Within vdW-DF-C09, BN (P63/mmc) (+0.5% biaxial strain in the (0001) plane) (remark: doubtful) is found to have a directionally averaged hole effective mass (harmonic mean) of 1.112 m_e. sillimanite (Al₂SiO₅) (-0.8% biaxial strain parallel to (100)) was studied in r²SCAN, where its directionally averaged hole effective mass (harmonic mean) equals 2.508 m_e, its ΔE vs. the undeformed cell equals 1.531 meV atom⁻¹ and its average in-plane stress (tensile positive) equals -2.742 GPa. orthorhombic sodium hydroxide was studied in SCAN, where its directionally averaged hole effective mass (harmonic mean) equals 1.464 m_e. rhombohedral TiSi₃C₄ (R3m, #160) was studied in GFN1-xTB (tight binding), where its directionally averaged hole effective mass (harmonic mean) equals 1.185 m_e, its polycrystalline shear modulus in the Voigt-Reuss-Hill approximation equals 92.59 GPa, its VRH Young's modulus equals 239.1 GPa, its elastic stiffness coefficient c11 equals 365.9 GPa and its elastic stiffness coefficient c12 equals 130.0 GPa. Within PBE+D3(BJ)+U, orthorhombic zinc silicon nitride (+1% biaxial strain parallel to (001)) is found to have a directionally averaged hole effective mass (harmonic mean) of 1.176 m_e, a ΔE vs. the undeformed cell of 2.738 meV atom⁻¹ and an average in-plane stress (tensile positive) of 4.523 GPa. Within GFN1-xTB (tight binding), GeSi2N4 (Pm) (+1.5% shear strain between [010] and [100]) is found to have a directionally averaged hole effective mass (harmonic mean) of 1.983 m_e, a ΔE vs. the undeformed cell of 0.519 meV atom⁻¹ and a shear stress of 0.938 GPa. CdSnO2 (P4/nmm) (at 0.5 GPa) was studied in rVV10, where its directionally averaged hole effective mass (harmonic mean) equals 0.863 m_e. tetragonal ordered BaZr₀.₅Ti₀.₅O₃ (P4/mmm, #123) was studied in GGA-PBE (remark: doubtful), where its directionally averaged hole effective mass (harmonic mean) equals 1.324 m_e. Within r²SCAN, In3AlN4 (Pm) (+1.5% biaxial strain in the (100) plane) is found to have a directionally averaged hole effective mass (harmonic mean) of 0.273 m_e, a ΔE vs. the undeformed cell of 5.556 meV atom⁻¹ and an average in-plane stress (tensile positive) of 4.270 GPa. rhombohedral indium fluoride (InF₃) (R-3c, #167) was studied in rSCAN (remark: doubtful), where its directionally averaged hole effective mass (harmonic mean) equals 2.947 m_e. tetragonal CdPbO₂ (P4mm, #99) was studied in r²SCAN+rVV10, where its directionally averaged hole effective mass (harmonic mean) equals 0.973 m_e. alumotantite (aluminum tantalate) (uniaxial ε_[010] = +2%, ε_⊥ = 0) was studied in GGA-PBE, where its directionally averaged hole effective mass (harmonic mean) equals 1.472 m_e. Within GGA-PBEsol, monoclinic MgZn₅O₆ (Cm, #8) (-2.25% biaxial strain parallel to (001)) is found to have a directionally averaged hole effective mass (harmonic mean) of 0.633 m_e, a ΔE vs. the undeformed cell of 6.109 meV atom⁻¹ and an average in-plane stress (tensile positive) of -3.658 GPa. Within LDA, CdHgZnTe3 (Imm2) (remark: doubtful: the gap is so narrow that the bands may be inverted) is found to have a directionally averaged hole effective mass (harmonic mean) of 0.057 m_e. trigonal ordered WS₁.₇₅Se₀.₂₅ (P3m1, #156) (pressurized to 1 GPa) was studied in GGA-PBE, where its directionally averaged hole effective mass (harmonic mean) equals 0.749 m_e. Within GGA-PBE, rhombohedral Li₈HfO₆ (R-3, #148) ((0001) in-plane biaxial strain of +2%, no out-of-plane cell relaxation) is found to have a directionally averaged hole effective mass (harmonic mean) of 1.248 m_e, a ΔE vs. the undeformed cell of 4.435 meV atom⁻¹ and an average in-plane stress (tensile positive) of 4.338 GPa.